| Compound | Symmetry | Method | Result | observed |
|---|---|---|---|---|
| CdO | F-43m | r2SCAN meta-GGA | a-axis length 5.072 angstrom; ρ 6.537 g/cm3; mean nearest-neighbour distance 2.196 angstrom; mean O–neighbor distance (4 nearest neighbors) 2.196 angstrom | CdO (monteponite, Fm-3m): density 8.238 g/cm³ (calculated from X-ray cell) |
| intermetallic Fe7Ni | Im-3m, no. 229 | r2SCAN meta-GGA | a-axis length 5.701 angstrom; ρ 8.059 g/cm3; mean nearest-neighbour distance 2.469 angstrom | - |